Calculated properties

crystal & space group & case & theory & minimum optical phonon frequency ω_min at the Γ point (imaginary modes negative) [cm^-1] \\
\hline
Se4O9 & R-3 & - & MACE-MPA-0+D3(BJ) (machine-learned potential) & 61.48 \\
Ga2Al2BAs5 & R3m & under biaxial strain of +0.5% in the (10-10) plane & PET-OMat-S+D3(BJ) (machine-learned potential) & 42.97 \\